Calculated properties

Experimentally, Y2WO6 (P2/c) has a formation enthalpy of -2929 kJ/mol. We ran GGA-PBE on Y2WO6 [P-421m] and found that its energy of formation is -3.02 eV/atom. When hexagonal Li$_{5}$AlGe$_{2}$ [P-6m2] is calculated with GGA-PBE, the energy of formation is -0.26 eV/atom. When orthorhombic YCo$_{4}$Ga [Cmmm] is calculated with GGA-PBE, the energy of formation is -0.23 eV/atom. We ran r²SCAN+U on tetragonal PbMn$_{19}$O$_{20}$ [I4/m] and found that its energy of formation is -1.89 eV/atom.